Computed values

Al₂B₆P₂Sb₅As in Cm, No. 8 / PET-MAD-S 1.6 (machine-learned potential) / V/N: 18 Å³/atom